First-principles data

According to HSE06 on r2SCAN geometries, an In atom (bonded to 5 O; 3.59 Å from the defect) at interstitial H (charge -1; as H on metal; nearest metals In at 1.8 Å, Ga at 1.9 Å, Zn at 3.3 Å, In at 3.4 Å and In at 3.4 Å) in amorphous indium gallium zinc oxide with an atomic ratio of In:Ga:Zn = 2:2:1 (remark: such values missed their lab check, which had only other elements; a learned potential made the glass; usually not the lowest form at this charge; includes a lasting rearrangement of the glass) has a ¹¹⁵In NMR quadrupolar coupling parameter C_Q of -178 MHz.
According to ωB97M-V//PBE0-D3(BJ), the gas-phase reaction Ru(dmpd)2 + NH3 → Ru(dmpd)(NH2) + Hdmpd (dmpd: 2,4-dimethylpentadienyl) (remark: not checked against measurements) has a molar enthalpy of reaction, Δ_rH_m, at 298 K of 172.5 kJ/mol, a ΔG_r at 298 K and 1 bar of 146 kJ/mol, a ΔG_r at 500 K and 1 bar of 129 kJ/mol and a ΔG_r at 700 K and 1 bar of 113 kJ/mol.
According to ωB97X-D3(BJ), gaseous ZnCl(NEtMe) (name: chloro(ethylmethylamido)zinc) has a Hirshfeld partial charge on zinc of 0.53 e, a Hirshfeld partial charge on chlorine of -0.31 e and a stockholder (Hirshfeld) charge on the ethyl(methyl)amido ligand of -0.21 e.
At the PBEsol on r2SCAN+rVV10 geometries level, an unsupported (100) nanosheet comprising 6 cationic layers of m-ZrO2 (P21/c) (H2O uptake: 3 per 28 Å² per face) (remark: not checked against measurements; some molecules are loosely bound and turn easily; sensitive to the arrangement of H) shows a magnitude of the vacuum-level offset between the two faces of 0.02 eV.
At the RPBE//rev-vdW-DF2 level, the reaction 3 RhF6(g) + 17/4 Si2H6(g) → Rh3Si4(s) + 9/2 SiF4(g) + 51/4 H2(g) (remark: this method missed its lab check, putting depositions too far uphill) shows a ZPE-uncorrected reaction energy (electronic energies only) of -48.23 eV, a thermodynamic driving force as ΔG of reaction at 200 °C, each gas at 1 bar of -53.29 eV, a thermodynamic driving force as ΔG of reaction at 300 °C, each gas at 1 bar of -54.25 eV and a thermodynamic driving force as ΔG of reaction at 400 °C, each gas at 1 bar of -55.23 eV.
At the transition-state theory on CCSD(T)//PBE0-D3(BJ) level, the gas-phase reaction InMe2(vinyl) → InHMe2 + C2H2 (remark: not checked against measurements) shows a log10[k∞(200 °C)/s⁻¹] of -11.1, a log10[k∞(300 °C)/s⁻¹] of -6.9 and a log10[k∞(400 °C)/s⁻¹] of -3.8.
According to ωB97M-V//PBE0-D3(BJ), the gas-phase reaction TiCp2(NMe2)2 → TiCp2H(NMe2) + MeN=CH2 (remark: not checked against measurements) has a H_TS − H_reactants at 298 K, single step of 208.3 kJ/mol, a ΔG‡ (298 K, 1 bar), one step of 213 kJ/mol, a ΔG‡ (500 K, 1 bar), one step of 217 kJ/mol and a ΔG‡ (700 K, 1 bar), one step of 220 kJ/mol.
According to HSE06 on r2SCAN geometries, an O atom (neighbours Ga at 1.89 Å (which has 4 O), Zn at 2.01 Å (5 O), Zn at 2.12 Å (5 O), In at 2.27 Å (6 O); 2.49 Å from the defect) at interstitial H (charge 0; as H on metal; nearest metals Zn at 1.7 Å, Zn at 2.3 Å, In at 2.7 Å, Ga at 2.7 Å and Zn at 3.0 Å) in amorphous In-Ga-Zn oxide (In:Ga:Zn = 1:1:2) (remark: a learned potential made the glass; this form is never the stable one in HSE06) has a s contribution to the local spin moment in the PAW sphere of 0.004 electrons and a p component of the local spin magnetization in the PAW sphere of 0.067 electrons.
At the r2SCAN level, CrB-type YGe [Cmcm] (r2SCAN structure, axes c < a < b) shows an average Fermi velocity of 5.59 ×10⁵ m/s.
According to rev-vdW-DF2, solid Ir(C7H9O2)3 (C7H9O2 has SMILES CC(=O)C1=C([O-])CCC1) (P21/c molecular solid, 4 f.u. in each primitive cell, hypothetical packing borrowed from the analogous aluminum compound) has a D_calc of 1.974 g/cm³ and a lattice constant along the unique axis of 15.513 Å.
At the DD-RSH-CAM level, a Zn dopant on a Ti site in tetragonal perovskite BaTiO3 (remark: the perfect host is probably unstable at 0 K; this charge state isn't settled) shows a nearest-neighbour distance d_NN of Zn (neighbour: O), charge +2 of 1.87 Å, an off-center distance of the Zn dopant, charge state +2 of 0.75 Å, a nearest-neighbour distance d_NN of Zn (neighbour: O), charge +1 of 1.87 Å, an off-center distance of the Zn dopant, charge state +1 of 0.54 Å, a nearest-neighbour distance d_NN of Zn (neighbour: O), charge -2 of 2.10 Å and an off-center distance of the Zn dopant, charge state -2 of 0.01 Å.
At the PBEsol on HSE06 geometries level, an Ag dopant on a Zn site in zincite (ZnO) (charge +1, spin 1, about Cs symmetry, nucleus: Zn with 4 O at 1.95 to 2.02 Å, 3.42 Å from the atom with the most spin, mean of 3 alike) (remark: the isotropic part lacks core polarization) shows a ⁶⁷Zn Fermi contact parameter a of -3.55 MHz and a ⁶⁷Zn anisotropic hyperfine constant b (A∥ = a + 2b) of -0.57 MHz.
According to r2SCAN, carbon interstitial in the asymmetric 61.9° (1 -5 5)/(-7 -1 1) coincidence boundary (Σ17) of bcc molybdenum (site at rank 20 of 64 in descending stability according to a machine-learned interatomic potential, solute atoms per area 0.71 nm⁻²) (remark: not checked against measurements) has a solute energy relative to that at its most favourable site in bulk Mo (negative values indicate a segregation tendency) of -1.41 eV.
According to r2SCAN+rVV10, an Au(110) substrate with a pseudomorphic Ir coating (remark: this method missed its lab check on wetting; two layers have merged into one denser, buckled layer; includes a change of the substrate itself; a form with a torn or sheared substrate is lower) has a differential formation energy per atom of monolayer 2 (reference: unstrained bulk metal) of -0.03 eV.
According to rev-vdW-DF2//r2SCAN+rVV10, the reaction [C4H9O3P]H* + MoCl5 → [C4H9O3P]MoCl4* + HCl at a full inhibitor layer of butylphosphonic acid (bound by BuPO3H2 + OH* → PC4H10O3* + H2O; 3.4 per nm²), less one molecule per cell, on amorphous SiO2 surface with an OH density of 4.1 nm⁻² (A = 1.45 nm² per cell) (remark: not checked against measurements; a chelated product may be lower; one patch of a glass that a learned potential made; the slab has a lower form) has a ΔE, separated reactants → separated products of 0.00 eV.
At the ωB97M-V//ωB97X-D3(BJ) level, the gas-phase dissociation SbMe2(iPr)⁺ → SbMe(iPr) + CH3⁺ (remark: not checked against measurements) shows a ΔE_diss(0 K) of 4.62 eV.
At the detailed balance with unit sticking on RPBE//rev-vdW-DF2 level, C2H2 adsorbed on Si-terminated Mo3Si(110) (remark: the same calculation in rev-vdW-DF2 missed its lab check on binding energies) shows a log10 of the desorption rate constant in s⁻¹ at 200 °C of 0.0, a log10 of the desorption rate constant in s⁻¹ at 300 °C of 3.0 and a log10 of the desorption rate constant in s⁻¹ at 400 °C of 5.0.
At the PBEsol + Landauer transport level, the O interstitial solute at the 70° (10 -6 -4 1)/(8 -6 -2 -9) asymmetric GB in hcp-Ru (site at rank 71 of 137 in descending stability according to a machine-learned interatomic potential, solute atoms per area 0.99 nm⁻²) (remark: the same calculation in r2SCAN missed its lab check on pure metals' clean boundaries) shows a ΔRA relative to the clean boundary of 0.129 fΩ m², a resistance-area product of 0.892 fΩ m², an electron reflection coefficient R (mean), (10 -6 -4 1) side incidence of 55.7 %, an electron reflection coefficient R (mean), (8 -6 -2 -9) side incidence of 61.0 % and an area-normalised Landauer conductance, G/A of 0.6542 ×10¹⁵ S/m².
According to r2SCAN, a Ga atom (bonded to 6 O; to 5 O without the defect; 4.00 Å from the defect) at an O vacancy holding two H (charge +2; as one H on metal and a hydroxyl; the missing O was bonded to 1 In and 2 Ga; nearest metals Ga at 1.8 Å, In at 2.1 Å, Ga at 2.2 Å, In at 3.3 Å and Ga at 3.6 Å) in amorphous In-Ga oxide (In:Ga = 1:2) (remark: not checked against measurements; a learned potential made the glass; the structure isn't a minimum in HSE06; without the cell's charged background, about 0.2 eV higher per unit of positive charge; with the core hole its sign may differ) has a ΔE_B(Ga 1s, initial state) with respect to the pristine-film Ga average of 0.01 eV and an initial-state Ga 1s core-level binding energy shift relative to the same atom in the defect-free structure of 0.67 eV.
At the r2SCAN+rVV10 level, the reaction O(g) → O(surface) on O-adsorbed RuAl(110) (θ = 23.9 O/nm², initially adsorbate-free surface) (surface area of 1.00 nm² per cell) (remark: this method missed its lab check; a rebuilt layer, which a real surface needn't reach; r2SCAN+rVV10's magnetism here may be an artefact) shows a cumulative average reaction energy up to this coverage, starting from zero of -6.76 eV.
According to r2SCAN+rVV10, Pca2₁ ZrO2 with La on 3.12% and Ta on 3.12% of the cation sites (unstressed, one Zr30LaTaO64 SQS, uniform polarization inversion, polar → tetragonal → reversed polar) has an average anion displacement relative to the cations of 0.570 Å and an effective charge per anion over the polarisation reversal path of -1.97 e.
According to PW6B95-D3(BJ)//ωB97X-D3(BJ), the gas-phase abstraction Ir(EtCp)(cod) + OH → Ir(cyclo[C(CHCH3)CHCHCHCH])(cod) + H2O (cod: 1,5-cyclooctadiene) (remark: the same calculation in ωB97M-V missed its lab check on transition metals' reaction enthalpies) has a H(products) − H(reactants) at 298 K of -121.0 kJ/mol.
According to rev-vdW-DF2 on r2SCAN+rVV10 geometries, the reaction Al-O + H2O → Al-OH + H-O of one molecule with one Al-O bond in amorphous phase of Al3O3N (typical-bond average, N = 3) (remark: the same calculation in r2SCAN+rVV10 missed its lab check on reaction energies; a learned potential made the glass; the search is unsure in glasses with a metal; many such bonds gave no path; at some sites the attacked bond doesn't fully break; at some sites it includes a lasting rearrangement of the glass) has a reaction energy relative to the gas-phase molecule and the pristine glass (negative = exothermic) of 1.05 eV.
At the HSE06 level, wurtzite-type AlN with gadolinium substituted on 41.7% of the cation sites (single-domain, fully relaxed Al28Gd20N48 supercell, one special quasi-random structure) (remark: not checked against measurements) shows a piezoelectric stress constant e33 of 2.01 C/m², a piezoelectric stress constant e31 of -0.61 C/m², a piezoelectric stress constant e15 of -0.39 C/m² and a thin-film piezoelectric stress constant e31,f (clamped) of -1.78 C/m².
At the PBE0-D3(BJ)/SMD//B3LYP-D4 with 12 explicit outer waters level, the reaction [VOF2(H2O)3] + F⁻ ⇌ [VOF3(H2O)]⁻ + 2 H2O in aqueous solution (remark: the same calculation in ωB97M-V/SMD missed its lab check; the method's mean absolute error on like measurements is 2.2 log units) shows a log10 of the stability constant at 25 °C of 2.7.
According to r2SCAN+rVV10, a single Ag atom adsorbed on bare Si(100) in the p(2×2) asymmetric-dimer reconstruction (unreacted adsorbed state) (remark: this method missed its lab check; may include a change of the surface itself) has a −E_ads, relative to the free atom (positive for stable adsorption) of 2.79 eV.
At the LAK on r2SCAN geometries level, an O atom (bonded to 2 Ga and 1 Zn; to 2 Ga and 2 Zn without the defect; 3.55 Å from the defect) at an O vacancy (charge 0; the missing O was bonded to 1 In, 1 Ga and 1 Zn; nearest metals Zn at 1.3 Å, Ga at 2.0 Å, In at 2.4 Å, Ga at 3.2 Å and Ga at 3.5 Å) in a-InGaZnO4 model prepared by cooling at 270 K/ps (remark: such values missed their lab check; a learned potential made the glass; the sign means little, as η is near 1) shows a ¹⁷O QCC (C_Q) of -3.08 MHz.
According to r2SCAN with HSE06 band edges, a W dopant on a Mg site in rutile MgF2 [P42/mnm, tetragonal] (remark: spin-orbit coupling matters here, and is left out; less sure for a partly filled d or f shell; an unsure finite-size correction; the host's gap may be too narrow) has a transition level ε(2+/+) measured from the VBM of 3.56 eV and a transition level ε(2+/+) measured down from the CBM of 5.91 eV.
According to ωB97M-V//ωB97X-D3(BJ), dissociative ionization of gaseous HfF4(NH3) to HfF4⁺ + NH3 + 2e⁻ by electron impact (remark: not checked against measurements) has a 0 K thermochemical threshold energy of 15.06 eV.
At the r2SCAN level, an interstitial Al atom in B-Nb2O5 (remark: a lower state may be missing) shows a number of unpaired electrons in the +3 charge state of 0.0 and a number of unpaired electrons in the +2 charge state of 1.
At the CCSD(T)//ωB97X-D3(BJ) level, ion-pair production in the gas phase (e + RuO2(OH)2 → RuO(OH)2⁺ + O⁻ + e) (remark: not checked against measurements; some of this molecule's thresholds have a large triples correction) shows a 0 K thermochemical threshold energy of 12.11 eV.
According to LDA, a perovskite (SrTiO3)_8 cell with La occupying 1 and Li occupying 1 of the Sr positions (lowest arrangement found, stress-free, space group Amm2, pseudocubic axes a ≤ b ≤ c) (remark: not checked against measurements; omits the quantum motion that keeps real SrTiO3 non-polar; includes local shifts around the defects) has an average Ti polar off-centering along a of 0.000 Å, a polar displacement parallel to b averaged over titanium sites of 0.082 Å and a mean Ti polar displacement along the c axis of 0.082 Å.